trigonal indium gallium aluminum nitride In₃GaAl₂N₆ (space group P3m1) was studied in r²SCAN, where its length of lattice vector a equals 3.334 Å and its lattice constant c equals 16.37 Å. orthorhombic yttrium ruthenium boride YRu₃B₂ (space group Cmmm) ((10-10) biaxial strain, ε∥ = -1.6%) was studied in DFT-LDA, where its length of lattice vector a equals 5.332 Å, its b lattice parameter equals 9.528 Å and its lattice constant c equals 2.925 Å. orthorhombic NaO₄Cl was studied in GGA-PBE, where its length of lattice vector a equals 7.212 Å, its b lattice parameter equals 6.584 Å, its D_calc equals 2.377 g cm⁻³, its nearest-neighbor distance averaged over all atoms equals 1.624 Å and its mean Na–neighbor distance (8 nearest neighbors) equals 2.601 Å. Experimentally, NaO4Cl (Cmcm) has a = 6.49 Å (oC24, on the paper's own axes) and a density of 2.5 g/cm³ (orthorhombic, single crystal). rhombohedral Mg₂Cd₄Zn₄TeS₉ (space group R3m) (middle pair) was studied in r²SCAN, where its length of lattice vector a equals 8.062 Å, its lattice constant c equals 49.73 Å and its minimum Te–Te separation equals 5.628 Å.